DFT results

According to RPBE//r2SCAN+rVV10, the reaction Pd(NMe3)2* + 2 Cl* → Pd vacancy + PdCl2(NMe3)2(g) at a top Pd atom (originally bonded to 4 Cl) on α-PdCl2(110) (1.55 nm² cell) (remark: not checked against measurements; a state may be metastable) has an etch product desorption energy of -0.22 eV.